{"compound": "SbPS₃", "space_group": "Pmn2₁", "method": "PET-OMAD-S (machine-learned potential)", "remark": "doubtful: it includes the strain energy of another functional's geometry", "mixing energy relative to Sb₂S₃ and P₂S₃ in the Pnma structure [meV atom⁻¹]": 48.86}